W8Al3C (space group P422) was studied in MS2 (remark: doubtful: it includes the strain energy of another functional's geometry), where its W₂Al–W₂C mixing energy (I4/mcm endmembers as reference) equals 61.77 meV/atom.